Computed values

Li5FeN3 (C2/m) was studied in r2SCAN, where its enthalpy of formation equals -0.52 eV atom⁻¹.

BeGeAs2 (I-42d) was studied in r2SCAN, where its enthalpy of formation equals -0.24 eV atom⁻¹.